Within RPBE on r²SCAN+rVV10 geometries, a shorted MIM capacitor with a wurtzite AlN(0001) dielectric and Pt(111) electrodes (8 cation planes thick, fcc Pt strained to fit the film, single domain, with 1/3 F added for each outermost cation at its top interface) (remark: not checked against measurements; an electrode reconstructed; an interface reacted; such voltages were far off in lab checks, mostly with the wrong sign) is found to have a built-in voltage Vbi (top minus bottom electron barrier, D = 0) of -0.49 V. a shorted PbZr0.5Ti0.5O3-based FeCAP (P4mm phase, (001) orientation) with Al(001) electrodes (16 cation planes thick, ending in (Zr,Ti)O2 below and PbO above, ordered alloy, fcc Al strained to fit the film, abrupt single-domain model) was studied in RPBE on r²SCAN+rVV10 geometries (remark: not checked against measurements; an electrode reconstructed; carriers spilled into the film in r2SCAN+rVV10, so barriers and fields reflect a pinned band edge, not the interface; such voltages were far off in lab checks, mostly with the wrong sign), where its built-in voltage Vbi (top minus bottom electron barrier, D = 0) equals 0.72 V.